First-principles data

Within HSE06, a two-dimensional (2D) nanosheet of Ga2In2SeTe3 (remark: doubtful: it includes the strain energy of another functional's geometry) is found to have a mixing energy relative to isostructural InGaSe2 and InGaTe2 sheets of -3.435 meV per atom.